| Formula | System | Theory | Remark | Oxygen-17 quadrupolar coupling C_Q [MHz] |
|---|---|---|---|---|
| amorphous InGaZnO4 quenched at 270 K/ps | O atom (bonded to 1 In, 1 Ga and 1 Zn; 3.10 Å from the defect) at an O vacancy holding one H (charge +1; as H on metal; the missing O was bonded to 2 In, 1 Ga and 1 Zn; nearest metals Ga at 1.8 Å, Zn at 2.2 Å, In at 2.6 Å, In at 2.8 Å and Ga at 3.3 Å) | HSE06 on r²SCAN geometries | such values missed their lab check; a learned potential made the glass | 5.89 |